shorted PbTiO3-based FeCAP (P4mm phase, (001) orientation) with Pt(001) electrodes, 17 cation planes thick, ending in PbO, fcc Pt strained to fit the film, abrupt single-domain model, with Ca in place of all the outermost cations at its top interface by PBEsol on r2SCAN+rVV10 geometries (remark: not checked against measurements) => energy difference between the polarities (polarized up minus down) 0.79 J/m²
a shorted capacitor of polar (Pca21) Hf0.5Zr0.5O2 (111) between Ru(0001) electrodes, 6 cation planes thick, ordered alloy, hcp Ru strained to fit the film, abrupt single-domain model, polarization counted from cubic fluorite, with Al in place of all the outermost cations and 1/2 O removed for each outermost cation at its top interface by PBEsol with a finer k-mesh on r2SCAN+rVV10 geometries (remark: not checked against measurements) => energy difference between the polarities (polarized up minus down) -0.19 J/m²